formula  symmetry  functional  result
trigonal rubidium aluminum tungstate (RbAlW2O8)  P-3m1, trigonal  PBE0  theoretical energy gap 7.2 eV
cubic BeMnF3  Pm-3m, cubic  r²SCAN+U  crystallographic density D_x 3.90 g/cm3; energy relative to competing phases 781 meV/atom
tetragonal LaBiAs  P4/nmm, tetragonal  r²SCAN  ΔE_f -1.1 eV/atom
cubic TaRuP  F-43m, cubic  r²SCAN  mean atomic volume 16 Å3/atom
hexagonal Sc2Mn3Si  P63/mmc, hexagonal  r²SCAN  net magnetization 0.5 Bohr magnetons per atom
monoclinic Na2Tl4(CO3)3  Cm, monoclinic  r²SCAN  net magnetization 0.0 Bohr magnetons per atom
tetragonal K2MoBr2Cl4  I4/m, tetragonal  r²SCAN+U+rVV10  net magnetization 0.0 Bohr magnetons per atom
Lu2GeWO8  I-4  HSE  theoretical energy gap 4.7 eV